Within transition-state theory on RPBE//r2SCAN+rVV10, the reaction SiH4(g) + H* → SiH3* + H2(g) (exchange with a surface group; the molecule's Si atom gives one of its own H atoms to the leaving group, and takes the surface's) at a surface Si atom that is rebonded to a step on hydrogen-terminated Si(001)-2×1 surface with SB steps in the rebonded configuration (4.73 nm² cell) (remark: not checked against measurements) is found to have a log10 of the rate in s⁻¹ per unoccupied site for gas-phase reactant at 1 Torr crossing the barrier at 400 °C of -13.0, a log10 of the rate in s⁻¹ per unoccupied site for gas-phase reactant at 1 Torr crossing the barrier at 600 °C of -8.8, a log10 of the rate in s⁻¹ per unoccupied site for gas-phase reactant at 1 Torr crossing the barrier at 800 °C of -6.1 and a log10 of the rate in s⁻¹ per unoccupied site for gas-phase reactant at 1 Torr crossing the barrier at 1000 °C of -4.2.
Within transition-state theory on RPBE//r2SCAN+rVV10, the etch step (*O)2SiF2 + FNO(g) → (*O)SiF3 + *ONO (FNO breaking the Si-O back bond; once the site has reacted with 1 HF) on (101)-oriented SiO₂ in the alpha-cristobalite phase with 4.9 surface F atoms per nm² (1.63 nm² cell) (remark: r2SCAN+rVV10 missed its lab check on barriers; a lower path may exist) is found to have a log10 of the forward rate per vacant site (s⁻¹) from the gas at a reactant partial pressure of 1 Torr and 25 °C of -16.9, a log10 of the forward rate per vacant site (s⁻¹) from the gas at a reactant partial pressure of 1 Torr and 250 °C of -9.4 and a log10 of the forward rate per vacant site (s⁻¹) from the gas at a reactant partial pressure of 1 Torr and 600 °C of -5.2.